Simulation summary

We ran LAK with a full core hole on r2SCAN geometries on an O atom (of a hydroxyl; neighbours Zn at 2.04 Å (which has 5 O), Zn at 2.10 Å (4 O), In at 2.32 Å (6 O); H at 0.970 Å; 0.97 Å from the defect) at interstitial H (charge +1; as a hydroxyl; nearest metals Zn at 2.4 Å, Zn at 2.4 Å, Zn at 2.4 Å, In at 2.5 Å and In at 2.7 Å) in amorphous In-Zn oxide (In:Zn = 1:3) (remark: such values missed their lab check; a learned potential made the glass) and found that its O K-edge absorption onset shift relative to the same atom without the defect is 1.95 eV and its O K-edge XANES centroid shift (same atom, with defect minus without) is 0.67 eV.
We ran r2SCAN with half a core hole on a hydroxyl's O at interstitial H (charge +1) in amorphous In-Ga-Zn-O (In:Ga:Zn = 1:1:4) (remark: such values missed their lab check; a learned potential made the glass; some sites include a lasting rearrangement of the glass) and found that its avg. O K-edge XAS ΔE_onset (3 sites bonded to 1 Ga + 2 Zn, ref. same atom without defect) is 1.90 eV, its avg. O K-edge XAS ΔE_onset (4 sites bonded to 1 In + 2 Zn, ref. same atom without defect) is 2.08 eV, its shift of the onset of the O K-edge absorption (relative to the same atom without the defect, mean over the 3 sites where it's bonded to 3 Zn) is 2.04 eV, its 15-site average of the O K-edge NEXAFS centroid shift with respect to the same atom in the defect-free cell is 1.39 eV, its minimum signed shift among 15 sites of the O K-edge NEXAFS centroid from that of the same atom in the defect-free cell is 0.92 eV and its O K-edge absorption centroid shift relative to the same atom without the defect, maximum over 15 sites is 1.86 eV.
When an O atom (neighbours Ga at 1.81 Å (which has 4 O), Ga at 1.85 Å (4 O), Zn at 2.13 Å (4 O), In at 2.35 Å (6 O); 3.1 Å from the defect) at an O vacancy (charge +2; the missing O was bonded to 1 In, 1 Ga and 2 Zn; nearest metals Zn at 2.3 Å, Zn at 2.3 Å, Ga at 2.9 Å, Ga at 3.2 Å and In at 3.7 Å) in amorphous In-Ga-Zn-O (In:Ga:Zn = 4:2:3) is calculated with r2SCAN with half a core hole (remark: such values missed their lab check; a learned potential made the glass; includes a lasting rearrangement of the glass), the O K-edge absorption onset shift relative to the same atom without the defect is 0.10 eV and the O K-edge XANES centroid shift (same atom, with defect minus without) is -0.08 eV.
We ran r2SCAN with a full core hole on an O atom (of a hydroxyl; neighbours Zn at 2.13 Å (which has 5 O), In at 2.20 Å (6 O), In at 2.28 Å (5 O); H at 1.003 Å; 1.0 Å from the defect) at interstitial H (charge +1; as a hydroxyl; nearest metals Zn at 2.4 Å, In at 2.6 Å, Ga at 2.6 Å, In at 2.7 Å and In at 2.8 Å) in amorphous In-Ga-Zn-O (In:Ga:Zn = 10:1:1) (remark: such values missed their lab check; a learned potential made the glass) and found that its O K-edge absorption onset shift relative to the same atom without the defect is 1.64 eV and its O K-edge XANES centroid shift (same atom, with defect minus without) is 0.99 eV.
We ran LAK with a full core hole on r2SCAN geometries on an O atom (of a hydroxyl; neighbours Ga at 1.99 Å (which has 4 O), Zn at 2.03 Å (4 O), Zn at 2.15 Å (4 O); H at 0.969 Å; 0.97 Å from the defect) at interstitial H (charge +1; as a hydroxyl; nearest metals Ga at 2.4 Å, Zn at 2.4 Å, Zn at 2.6 Å, Ga at 3.2 Å and Zn at 3.4 Å) in amorphous In-Ga-Zn-O (In:Ga:Zn = 1:3:6) (remark: such values missed their lab check; a learned potential made the glass) and found that its O K-edge absorption onset shift relative to the same atom without the defect is 1.36 eV and its O K-edge XANES centroid shift (same atom, with defect minus without) is 0.68 eV.
We ran LAK with a full core hole on r2SCAN geometries on an O atom (neighbours Ga at 1.90 Å (which has 4 O), In at 2.20 Å (7 O), In at 2.21 Å (6 O), In at 2.57 Å (6 O); 3.27 Å from the defect) at an O vacancy (charge 0; the missing O was bonded to 2 Ga and 1 Zn; nearest metals Ga at 1.4 Å, Zn at 1.4 Å, Ga at 2.1 Å, Zn at 3.5 Å and Zn at 3.6 Å) in amorphous phase of InGaZnO4 (3 K/ps quench) (remark: such values missed their lab check; a learned potential made the glass) and found that its O K-edge absorption onset shift relative to the same atom without the defect is -0.15 eV and its O K-edge XANES centroid shift (same atom, with defect minus without) is 0.08 eV.
We ran r2SCAN with a full core hole on an O atom (neighbours Zn at 1.92 Å (which has 4 O), Zn at 1.94 Å (4 O), Zn at 1.96 Å (4 O), In at 2.17 Å (6 O); 2.98 Å from the defect) at an O vacancy (charge 0; the missing O was bonded to 2 In and 2 Zn; nearest metals In at 1.7 Å, Zn at 2.1 Å, In at 2.2 Å, Zn at 2.6 Å and Ga at 3.2 Å) in amorphous In-Ga-Zn-O (In:Ga:Zn = 3:1:1) (remark: such values missed their lab check; a learned potential made the glass) and found that its O K-edge absorption onset shift relative to the same atom without the defect is -0.08 eV and its O K-edge XANES centroid shift (same atom, with defect minus without) is 0.06 eV.
When an O atom (neighbours In at 2.14 Å (which has 5 O), In at 2.19 Å (6 O), In at 2.23 Å (6 O), In at 2.26 Å (6 O); 2.36 Å from the defect) at an O vacancy (charge +2; the missing O was bonded to 2 In and 1 Ga; nearest metals In at 2.1 Å, Ga at 2.5 Å, In at 2.6 Å, In at 3.2 Å and In at 3.3 Å) in amorphous In-Ga-O with In:Ga = 1:1 is calculated with r2SCAN with half a core hole (remark: such values missed their lab check; a learned potential made the glass; includes a lasting rearrangement of the glass), the O K-edge absorption onset shift relative to the same atom without the defect is 0.06 eV and the O K-edge XANES centroid shift (same atom, with defect minus without) is -0.18 eV.
We ran r2SCAN with a full core hole on an O atom (neighbours Zn at 1.97 Å (which has 3 O), In at 2.12 Å (5 O), In at 2.23 Å (5 O), In at 2.27 Å (6 O); 2.7 Å from the defect) at an O vacancy (charge +2; the missing O was bonded to 2 In and 2 Zn; nearest metals Zn at 2.3 Å, In at 2.5 Å, In at 2.7 Å, Zn at 3.1 Å and Zn at 3.2 Å) in amorphous In-Zn-O with In:Zn = 1:1 (remark: such values missed their lab check; a learned potential made the glass) and found that its O K-edge absorption onset shift relative to the same atom without the defect is -0.12 eV and its O K-edge XANES centroid shift (same atom, with defect minus without) is 0.01 eV.
When an O atom (neighbours Ga at 1.91 Å (which has 5 O), Zn at 2.08 Å (4 O), Zn at 2.09 Å (4 O), In at 2.21 Å (6 O); 2.25 Å from the defect) at an O vacancy (charge +2; the missing O was bonded to 1 In, 1 Ga and 2 Zn; nearest metals Zn at 1.7 Å, In at 2.3 Å, Ga at 2.5 Å, Zn at 3.1 Å and Zn at 3.3 Å) in amorphous In-Ga-Zn-O (In:Ga:Zn = 1:1:2) is calculated with r2SCAN with a full core hole (remark: such values missed their lab check; a learned potential made the glass; includes a lasting rearrangement of the glass), the O K-edge absorption onset shift relative to the same atom without the defect is 0.04 eV and the O K-edge XANES centroid shift (same atom, with defect minus without) is -0.15 eV.
We ran r2SCAN with half a core hole on an O atom (of a hydroxyl; neighbours Zn at 2.02 Å (which has 4 O), In at 2.13 Å (5 O), In at 2.52 Å (6 O); H at 1.014 Å; 1.01 Å from the defect) at interstitial H (charge +1; as a hydroxyl; nearest metals Zn at 2.5 Å, In at 2.5 Å, Ga at 2.6 Å, Zn at 2.7 Å and Zn at 3.0 Å) in amorphous In-Ga-Zn-O (In:Ga:Zn = 5:1:6) (remark: such values missed their lab check; a learned potential made the glass; includes a lasting rearrangement of the glass) and found that its O K-edge absorption onset shift relative to the same atom without the defect is 1.99 eV and its O K-edge XANES centroid shift (same atom, with defect minus without) is 1.65 eV.
When an O atom (neighbours Zn at 1.97 Å (which has 3 O), Zn at 2.00 Å (4 O), Zn at 2.09 Å (4 O), In at 2.10 Å (5 O); 2.43 Å from the defect) at an O vacancy (charge 0; the missing O was bonded to 2 In and 2 Zn; nearest metals Zn at 1.7 Å, In at 2.0 Å, Zn at 2.3 Å, In at 2.5 Å and In at 3.2 Å) in amorphous In-Ga-Zn-O (In:Ga:Zn = 3:1:2) is calculated with LAK with a full core hole on r2SCAN geometries (remark: such values missed their lab check; a learned potential made the glass; it may ionize in a larger cell), the O K-edge absorption onset shift relative to the same atom without the defect is 0.06 eV and the O K-edge XANES centroid shift (same atom, with defect minus without) is -0.24 eV.
When an O atom (neighbours Ga at 1.91 Å (which has 4 O), Zn at 2.04 Å (4 O), In at 2.14 Å (5 O), In at 2.21 Å (6 O); 3.8 Å from the defect) at an O vacancy (charge +2; the missing O was bonded to 2 In, 1 Ga and 1 Zn; nearest metals Ga at 2.3 Å, In at 2.3 Å, In at 2.5 Å, Zn at 2.7 Å and In at 3.6 Å) in amorphous In-Ga-Zn-O (In:Ga:Zn = 4:1:1) is calculated with r2SCAN with half a core hole (remark: such values missed their lab check; a learned potential made the glass; includes a lasting rearrangement of the glass), the O K-edge absorption onset shift relative to the same atom without the defect is 0.36 eV and the O K-edge XANES centroid shift (same atom, with defect minus without) is -0.03 eV.
We ran r2SCAN with half a core hole on an O atom (of a hydroxyl; neighbours In at 2.10 Å (which has 4 O), In at 2.13 Å (5 O); H at 0.983 Å; 0.98 Å from the defect) at interstitial H (charge +1; as a hydroxyl; nearest metals In at 2.7 Å, In at 2.8 Å, In at 3.1 Å, In at 3.2 Å and In at 3.2 Å) in am-In2O3 (remark: such values missed their lab check; a learned potential made the glass; includes a lasting rearrangement of the glass) and found that its O K-edge absorption onset shift relative to the same atom without the defect is 1.92 eV and its O K-edge XANES centroid shift (same atom, with defect minus without) is 1.73 eV.
When an O atom (of a hydroxyl; neighbours Zn at 2.03 Å (which has 5 O), Zn at 2.10 Å (4 O), In at 2.23 Å (5 O); H at 0.976 Å; 0.98 Å from the defect) at interstitial H (charge +1; as a hydroxyl; nearest metals Zn at 2.5 Å, Zn at 2.6 Å, In at 2.8 Å, Zn at 2.9 Å and Zn at 3.0 Å) in amorphous In-Ga-Zn-O (In:Ga:Zn = 2:1:2) is calculated with LAK with a full core hole on r2SCAN geometries (remark: such values missed their lab check; a learned potential made the glass), the O K-edge absorption onset shift relative to the same atom without the defect is 2.41 eV and the O K-edge XANES centroid shift (same atom, with defect minus without) is 0.79 eV.
We ran LAK with a full core hole on r2SCAN geometries on an O atom (neighbours Ga at 1.84 Å (which has 4 O), Zn at 2.19 Å (4 O), In at 2.26 Å (5 O), In at 2.35 Å (5 O); 2.91 Å from the defect) at an O vacancy (charge 0; the missing O was bonded to 2 In, 1 Ga and 1 Zn; nearest metals Ga at 1.7 Å, In at 2.0 Å, In at 2.2 Å, Zn at 2.2 Å and Zn at 3.1 Å) in amorphous In-Ga-Zn-O (In:Ga:Zn = 2:1:1) (remark: such values missed their lab check; a learned potential made the glass; it may ionize in a larger cell) and found that its O K-edge absorption onset shift relative to the same atom without the defect is -0.19 eV and its O K-edge XANES centroid shift (same atom, with defect minus without) is 0.15 eV.
When a hydroxyl's O at interstitial H (charge +1) in amorphous In-Ga-Zn oxide (In:Ga:Zn = 5:1:3) is calculated with LAK with a full core hole on r2SCAN geometries (remark: such values missed their lab check; a learned potential made the glass; some sites aren't minima in HSE06; some sites include a lasting rearrangement of the glass), the O K-edge XANES onset energy shift with respect to the same atom in the defect-free host, 16-site average is 1.94 eV, the O K-edge absorption onset shift relative to the same atom without the defect, minimum over 16 sites is 1.47 eV, the shift of the O K-edge absorption threshold with respect to the same atom in the absence of the defect, maximum across 16 sites is 2.38 eV, the site-to-site variation in the shift of the oxygen K-edge onset (1σ, 16 sites) is 0.30 eV, the avg. O K-edge XAS ΔE_onset (6 sites bonded to 2 In + 1 Zn, ref. same atom without defect) is 2.04 eV and the shift of the onset of the O K-edge absorption (relative to the same atom without the defect, mean over the 5 sites where it's bonded to 3 In) is 1.83 eV.
We ran r2SCAN with half a core hole on an O atom (of a hydroxyl; neighbours Ga at 1.86 Å (which has 5 O), Ga at 1.95 Å (5 O); H at 0.970 Å; 0.97 Å from the defect) at interstitial H (charge +1; as a hydroxyl; nearest metals Ga at 2.3 Å, Ga at 2.3 Å, Ga at 2.8 Å, Ga at 2.8 Å and Ga at 3.2 Å) in am-Ga2O3 (remark: such values missed their lab check; a learned potential made the glass) and found that its O K-edge absorption onset shift relative to the same atom without the defect is 3.05 eV and its O K-edge XANES centroid shift (same atom, with defect minus without) is 1.52 eV.
When an O atom (of a hydroxyl; neighbours In at 2.12 Å (which has 6 O), In at 2.31 Å (6 O); H at 0.967 Å; 0.97 Å from the defect) at interstitial H (charge +1; as a hydroxyl; nearest metals In at 2.7 Å, Ga at 2.9 Å, In at 2.9 Å, Ga at 3.2 Å and Ga at 3.3 Å) in amorphous In-Ga-Zn-O (In:Ga:Zn = 1:2:1) is calculated with LAK with a full core hole on r2SCAN geometries (remark: such values missed their lab check; a learned potential made the glass; includes a lasting rearrangement of the glass), the O K-edge absorption onset shift relative to the same atom without the defect is 1.79 eV and the O K-edge XANES centroid shift (same atom, with defect minus without) is 0.36 eV.
When an O atom (neighbours Ga at 1.90 Å (which has 4 O), Ga at 2.04 Å (5 O), Zn at 2.05 Å (4 O); 2.38 Å from the defect) at an O vacancy (charge +2; the missing O was bonded to 2 In, 1 Ga and 1 Zn; nearest metals In at 2.1 Å, Ga at 2.2 Å, Zn at 2.5 Å, Zn at 3.6 Å and In at 3.6 Å) in amorphous In-Ga-Zn oxide (In:Ga:Zn = 1:3:2) is calculated with LAK with a full core hole on r2SCAN geometries (remark: such values missed their lab check; a learned potential made the glass), the O K-edge absorption onset shift relative to the same atom without the defect is -0.17 eV and the O K-edge XANES centroid shift (same atom, with defect minus without) is -0.67 eV.
When an O atom (of a hydroxyl; neighbours Ga at 1.83 Å (which has 4 O), In at 2.16 Å (6 O); H at 1.004 Å; 1.0 Å from the defect) at interstitial H (charge +1; as a hydroxyl; nearest metals Ga at 2.3 Å, Ga at 2.5 Å, Ga at 2.6 Å, In at 2.7 Å and In at 3.5 Å) in amorphous In-Ga-Zn-O (In:Ga:Zn = 2:2:1) is calculated with r2SCAN with a full core hole (remark: such values missed their lab check; a learned potential made the glass; includes a lasting rearrangement of the glass), the O K-edge absorption onset shift relative to the same atom without the defect is 1.25 eV and the O K-edge XANES centroid shift (same atom, with defect minus without) is 1.27 eV.